Formula; System; Method; Remark; Substitutional energy [eV]
L12 titanium trialuminide; Mo dopant on a Ti site (Mo_Ti), 1 in 8; DFT (PBEsol); doubtful; 1.21